Computed values

Q: What does DFT-PBEsol give for Pt₆Nb₇ [R3̄m, no. 166]?
A: The density of states within about 0.4 eV of the Fermi level is 0.818 states/eV per atom.